DFT results

Hf6GaBi2 (P-62m) | r2SCAN | V/N: 21.9 Å³ per atom
HfZr3Pd4Ge4 (Cm) | r2SCAN | V/N: 17.7 Å³ per atom